{"formula": "CdCuLaAs2", "sg": "#156", "case": "Zn substitutional on Cu (Zn_Cu), on 1 of 6 sublattice sites", "xc": "WC", "remark": "doubtful: it includes the strain energy of another functional's geometry", "substitution energy E_sub [eV]": 0.1}
{"formula": "Ra2TeH2", "sg": "I4/mmm", "xc": "HSE06", "formation energy per atom [eV per atom]": -1.0}